Calculated properties

Cu2 Se2 Si1 Te2 Zn1 [Fmm2]; r²SCAN; rms displacement at 298 K (Cu, a) 0.125 Å; rms displacement at 298 K (Cu, b) 0.127 Å; rms displacement at 298 K (Cu, c) 0.126 Å; rms displacement at 298 K (Zn, a) 0.129 Å; rms displacement at 298 K (Zn, b) 0.112 Å; rms displacement at 298 K (Zn, c) 0.120 Å
Au1 Te2 Y6 [P6̄2m]; r²SCAN+rVV10; field gradient Vzz (Au) 28.7 ×10²¹ V/m²; field gradient's asymmetry (Au) 0.00; quadrupole coupling size (Au) 380 MHz; highest NQR line (Au) 190 MHz
Cu7 O20 S2 Te2 [P1̄]; HSE06; computed band gap 0.43 eV
Ir2 Ni1 Ta1 [P4/mmm], Mössbauer signal from 193Ir nuclei; r²SCAN; quadrupole splitting (Ir) 2.24 mm/s; field gradient Vzz (Ir) 14.4 ×10²¹ V/m²; field gradient's asymmetry (Ir) 0.23
Cs6HoS4 [P63mc]; r²SCAN+rVV10 (remark: 4f levels left out); net moment without 4f moments 0.00 μB per formula unit
Na2 O7 P2 Pd1 [C2/c], antisite Pd on the Na sublattice (Pd_Na), in the growth environment that most promotes this defect; r²SCAN with HSE06 band edges (remark: further charges may be stable); formation energy with Fermi level at valence band top (charge +1) -0.61 eV; formation energy with Fermi level at valence band top (charge -1) 4.01 eV
Au1 Pd1 Zn5 [P4/mmm]; r²SCAN; quadrupole coupling size (Au) 255 MHz; highest NQR line (Au) 128 MHz
stannite Cu2CdSiTe4 [I-42m]; GW (G₀W₀@r²SCAN); computed band gap 1.35 eV
Ca1 Ge2 Pt1 [Immm], holes; HSE06+SOC; Seebeck coefficient at 600 K (doping 1e+18 per cm³) -7 μV/K; Seebeck coefficient at 600 K (doping 1e+19 per cm³) -7 μV/K
Mo3Co on amorphous SiO2; r²SCAN (remark: a learned potential made the glass); unrelaxed work of separation 1.648 J/m²
Cu3Ta7O19 [P63/m], electrons; HSE06; Seebeck coefficient at 600 K (doping 1e+18 per cm³) -644 μV/K; Seebeck coefficient at 600 K (doping 1e+19 per cm³) -446 μV/K; Seebeck coefficient at 600 K (doping 1e+20 per cm³) -251 μV/K; Seebeck coefficient at 600 K (doping 1e+21 per cm³) -76 μV/K
strontium disulfide [I4/mcm]; r²SCAN+SOC; undoped Seebeck coefficient (900 K) -21 μV/K